Calculations on TaWGeSi3 [Amm2] with DFT (PBE) yield a density of electronic states g(E) within roughly 0.2 eV on either side of the Fermi level of 0.235 states/eV per atom.